triclinic PtTeCl₂ in No. 2, sheet, 1L nanosheet by rVV10 → ionisation energy 7.13 eV
tetragonal MgPtIn₄ (100) in No. 140, slab thickness = 3.4 Å by DFT (r2SCAN) (remark: doubtful) → DOS near EF (about ±0.2 eV) 0.383 states/eV per atom
tetragonal Ta₂WO₆ (001) in No. 136, slab thickness = 4.2 Å by DFT (r2SCAN) → ⟨dNN⟩ 1.967 Å, distance between the top and bottom atomic planes of the slab 2.590 Å, min. internuclear distance 1.946 Å
cubic V₄SiSe₈ (001) in No. 216, slab thickness = 10.0 Å by PET-OMat-S (machine-learned potential) → surface energy per unit area 0.19 J/m²
trigonal GaAl₂BP₄ (112̄0) in No. 156, slab thickness = 3.7 Å by DFT (r2SCAN) → electron affinity χ 3.84 eV
tetragonal In₂GaP₂As (100) in No. 119, slab thickness = 8.2 Å by PBEsol+D3(BJ) (remark: doubtful: it includes the strain energy of another functional's geometry) → surface energy per unit area 0.91 J/m²
monoclinic Hg₂Zn₈S₂Te₇Se in No. 5 by DFT (LDA) → harmonic mean of the directional hole effective masses 0.148 m₀, excess enthalpy over a mechanical mixture of I4̄m2 HgZn₄SSe₄ and I4̄m2 HgZn₄STe₄ 7.801 meV per atom
cubic Pt₃In₇ in No. 229, tin on the platinum site, 1-in-12 replacement by DFT (r2SCAN) → lattice constant a 9.572 Å, average nearest-neighbor distance at the 9-coordinate dopant site 3.025 Å, ΔV_atom/V_atom 2.173 %